{"formula": "VTaC", "sg": "P3m1", "xc": "DFT-r2SCAN", "shear modulus G [GPa]": 125, "tensile modulus [GPa]": 322}
{"formula": "YTlTe₄", "sg": "P4/nbm", "xc": "r2SCAN+rVV10", "shear modulus G [GPa]": 20, "tensile modulus [GPa]": 52}
{"formula": "Ta₂HfN₂", "sg": "P6₃/mmc", "xc": "DFT-r2SCAN", "volume per atom [Å^3/atom]": 12.6}
{"formula": "Mg₂NaSi₄As₇", "sg": "P2₁", "xc": "DFT (LDA)", "shear modulus G [GPa]": 23, "tensile modulus [GPa]": 62}
{"formula": "AlB2-type CaB₂", "xc": "linear response in r2SCAN", "electron-phonon coupling constant λ": 1.15}
{"formula": "KAgV2Te2O12", "sg": "P-3", "xc": "Boltzmann equation in the hybrid HSE06", "wave-like tunneling fraction of κ_L at 300 K from the Boltzmann transport equation with HSE06 [%]": 24.99, "κ_L anisotropy (max/min) at 300 K from the HSE06 phonon BTE": 4.39, "lattice thermal conductivity along the least conductive direction at 300 K (BTE, HSE06) [W/mK]": 0.43, "mean relative phonon linewidth at 300 K (HSE06) [%]": 5.1, "average lattice thermal conductivity at 300 K (HSE06) [W/mK]": 1.39}
{"formula": "COF₂", "sg": "Cmcm", "xc": "rev-vdW-DF2", "ΔE_f [eV atom⁻¹]": -1.57}
{"formula": "GaGe₂Si₄As", "sg": "R3m", "xc": "r2SCAN, from the elastic constants", "polycrystalline P-wave velocity V_P [km s⁻¹]": 6.49, "polycrystalline transverse sound velocity [km s⁻¹]": 3.94, "Debye characteristic temperature from elastic data [K]": 465}
{"formula": "NF₃", "sg": "P2₁3", "xc": "r2SCAN+rVV10", "ΔE_f [eV atom⁻¹]": -0.56}
{"formula": "PtFeKO₄", "sg": "P2₁/m", "xc": "r2SCAN+U", "magnetization M [μ_B/atom]": 0.00}
{"formula": "Pt₃Mg₂O₈", "sg": "C2/m", "xc": "DD-r2SCANH with spin-orbit coupling", "DD-r²SCANH direct–fundamental gap difference E_g,dir − E_g [eV]": 0.11}
{"formula": "pyrite-type CdSe2", "sg": "Pa-3", "case": "wavelength: 630, thickness: 500, diameter: 5, bias: 0, gap: HSE06, bands: semilocal", "xc": "AMSET (on r2SCAN's bands)", "electron mobility (μ_e) in the PD [cm2/V·s]": 30.7, "hole mobility in the photodiode [cm2/V·s]": 35.9}
{"formula": "Zn₈Se₇S", "sg": "F4̄3m", "xc": "r2SCANh", "calculated bandgap [eV]": 2.52}
{"formula": "SnZrO₄", "sg": "Cmmm", "xc": "DFT-r2SCAN", "volume per atom [Å^3/atom]": 12.5}
{"formula": "Al₅Zn", "sg": "P6₃/mmc", "case": "wavelength: 633, thickness: 10", "xc": "PBEsol, from the optical spectrum", "plasma frequency of the conduction electrons [eV]": 8.78}
{"formula": "Mn4GeSi3", "sg": "R3", "xc": "DFT-r2SCAN", "volume per atom [Å^3/atom]": 12.2}
{"formula": "LiRuAlH6", "sg": "R3", "xc": "DFT-HSE06", "magnetization M [μ_B/atom]": 0.00}
{"formula": "Zr₂NH₂", "sg": "P3̄m1", "xc": "DFT-r2SCAN", "lowest principal value of ρ_e-ph at 300 K from the r2SCAN functional [μΩ·cm]": 14.31, "ρ_max/ρ_min over crystal directions in r2SCAN": 1.41, "phonon contribution to the resistivity at 77 K (Ziman formula, r2SCAN meta-GGA) [μΩ·cm]": 1.71, "phonon-limited temperature coefficient of resistivity α (300 K) [% per K]": 0.431, "Drude relaxation time at 300 K (r2SCAN) [fs]": 6.9, "ħω_p (r²SCAN) [eV]": 6.33}
{"formula": "ReTa₄Si₂As", "sg": "I4/mcm", "xc": "DFT-PBEsol", "shear modulus G [GPa]": 91, "tensile modulus [GPa]": 243}
{"formula": "ZnMg₂As₂", "sg": "Fdd2", "xc": "r2SCAN+rVV10", "magnetization M [μ_B/atom]": 0.00}
{"formula": "CoScGe", "sg": "P6̄2m", "xc": "DFT-r2SCAN", "ΔE_f [eV atom⁻¹]": -0.67}
{"formula": "NH4In4Br5", "sg": "Cmm2", "xc": "r2SCAN+rVV10", "density ρ [g/cm3]": 4.48, "cohesive energy per atom [eV atom⁻¹]": 2.94}
{"formula": "IrRhS₃", "sg": "R3̄", "case": "temperature: 600, carriers: electrons, doping: 19", "xc": "DFT-r2SCAN", "Fröhlich scattering rate for electrons in the pristine material at 600 K [per ps]": 12.7, "electron deformation potential [eV]": 3.8, "high-frequency dielectric constant used as input to AMSET": 18.4}
{"formula": "Pd₄H₃", "sg": "Cmmm", "case": "(100) slab", "xc": "DFT-PBEsol", "specific surface energy [J m⁻²]": 1.28}